DFT results

At the DFT-HSE06 level, Ti on B's site in BN in F-43m (charge 0, spin 1/2, about D2d symmetry, nucleus: B with 4 N at 1.52 to 1.58 Å, 2.62 Å from the atom with the most spin, mean of 8 alike) (remark: in a test radical the isotropic part was over 25% off the all-electron value) shows an isotropic hyperfine parameter a for ¹¹B of 11.9 MHz and a ¹¹B anisotropic hyperfine constant b (A∥ = a + 2b) of 1.40 MHz.